First-principles data

formula  symmetry  case  theory  remark  result  experimental value
MoMg₃O₆  R3  -  DFT-HSE06  doubtful: it includes the strain energy of another functional's geometry  energy of formation -2.44 eV/atom  -
chalcopyrite MgSiAs2  I-42d  +5.4% shear strain between [001] and [100]  DFT-r2SCAN  -  static permittivity 11.0  -
InGaLu₃N₅  Imm2  -  DFT-HSE06  -  computed smallest direct gap 1.778 eV  -
GaAlAsSb  P3m1  -  DFT (LDA)  without LO-TO splitting  top optical phonon 330 cm-1  -
Al₂InP₂As  P3m1  biaxial ε∥ = +4.5%, (10-10) plane  DFT-HSE06  -  computed smallest direct gap 1.053 eV  -
Pt₃TeSe₅  P3m1  -  rVV10  -  density of states within about 0.2 eV of the Fermi level 0.332 states/eV per atom; shear modulus (Hill average) 30.14 GPa; Young's modulus (Hill average) 76.53 GPa; elastic constant C11 153.3 GPa; elastic constant C12 51.96 GPa; elastic constant C13 35.91 GPa  -
Pb₂RbCsSTe₂  Cm  under +3.6% shear between [001] and [010]  r2SCANh  -  computed band gap 1.51 eV  -
LiMgCuSn  F-43m  -  DFT-HSE06  -  Poisson's ratio (Hill average) 0.271; longitudinal speed of sound in a polycrystal 4.404 km/s; transverse speed of sound in a polycrystal 2.470 km/s; elastic Debye temperature 319.6 K  -
rock-salt SnP  Fm-3m  -  DFT (LDA)  -  volume 20.5 Å³/atom  -
YInO3  Cm  -  DFT-r2SCAN  -  energy of formation -2.79 eV/atom  -
AgCa₂LiBr₆  R3  uniaxial strain ∥ [1-100]: +4.5%  PET-OMat-S (machine-learned potential)  -  volume 30.1 Å³/atom  -
WTi₂  I4/mmm  biaxial ε∥ = -1.5%, (001) plane  SevenNet-0 (machine-learned potential)  -  energy relative to the unstrained cell 4.117 meV/atom; mean in-plane stress, positive in tension -2.734 GPa  -
CsRb2KH4  P4/mmm  -1.5% biaxial strain in the (001) plane  DFT-r2SCAN  -  volume 27.0 Å³/atom  -
rock-salt GaN  Fm-3m  (110) biaxial strain, ε∥ = +4.5%, ε⊥ = 0  HISS  -  computed smallest direct gap 3.960 eV; energy relative to the unstrained cell 71.81 meV/atom; mean in-plane stress, positive in tension 25.36 GPa  unstrained GaN (wurtzite, P63mc): band gap = 3.5 eV (300 K)
Zn3InGaO6  R3m  -  DFT-r2SCAN  -  volume 11.7 Å³/atom  -
Al5BiAs2Se3  Pmm2  -  HSE12s+SOC  -  computed band gap 1.03 eV  -
Au2ZnSiTe4  I-4  -  evGW0@r2SCAN  -  computed smallest direct gap 0.617 eV  -
ZnSiO₃  Amm2  in the ZnGeO₃ lattice  vdW-DF-cx  -  computed band gap 2.79 eV  -
body-centered cubic Nb  -  biaxial ε∥ = +2%, (001) plane  DFT-HSE06  -  computed band gap 0.00 eV  unstrained Nb (Im-3m): band gap = 0 eV (a metal, no gap)
Pb3SO4I2  Amm2  -  DFT-HSE06  -  computed band gap 2.00 eV  -
Sn₂Ru₃Nb₂  R3m  -  DFT-r2SCAN  without LO-TO splitting  top optical phonon 236 cm-1  -
NiAs-type AlAs  -  biaxial ε∥ = -2.4%, (0001) plane  DFT-r2SCAN  -  computed band gap 0.00 eV  unstrained AlAs (zincblende, F-43m): band gap = 2.13 eV (300 K, indirect)
Ga₄Co₃Mn  P4/mmm  uniaxial strain ∥ [001]: +3%  DFT-r2SCAN  -  net moment 0.56 μB/atom  -
LaMg₂Sr  P4/mmm  -  DFT-r2SCAN  doubtful  mean Fermi velocity 2.853 10⁵ m/s  -